DFT results

MgIn2Se4 (space group Fd-3m) by r²SCAN → fixed-lattice temperature coefficient of the bandgap dE_g/dT around 300 K using r2SCAN phonons -0.447 meV/K